Simulation summary

r²SCAN gives Pd3Au4Bi (Immm, #71) a V_zz(Bi) of -34.8 ×10²¹ V/m², a quadrupole asymmetry parameter for bismuth of 0.77, an absolute value of the nuclear quadrupole coupling constant of bismuth of 355 MHz and a highest-frequency Bi NQR line of 56.2 MHz.
r2SCAN+rVV10 predicts that Hf3NbSe8 (R-3m, #166) has a V_zz(Hf) of -8.08 ×10²¹ V/m², a quadrupole asymmetry parameter for hafnium of 0.56, an absolute value of the nuclear quadrupole coupling constant of hafnium of 658 MHz, a highest-frequency Hf NQR line of 136 MHz, a V_zz(Nb) of -3.52 ×10²¹ V/m² and a quadrupole asymmetry parameter for niobium of 0.00.
r²SCAN predicts that Cu2Ag4Au5 (Pbam, #55) has a V_zz(Cu) of 1.31 ×10²¹ V/m², a quadrupole asymmetry parameter for copper of 0.61, an absolute value of the nuclear quadrupole coupling constant of copper of 6.98 MHz and a highest-frequency Cu NQR line of 3.70 MHz.
r²SCAN gives Ca4PdAg (C2/c, #15) a V_zz(Pd) of -6.51 ×10²¹ V/m², a quadrupole asymmetry parameter for palladium of 0.66, an absolute value of the nuclear quadrupole coupling constant of palladium of 104 MHz, a highest-frequency Pd NQR line of 29.1 MHz, a V_zz(Ag) of 2.94 ×10²¹ V/m² and a quadrupole asymmetry parameter for silver of 0.15.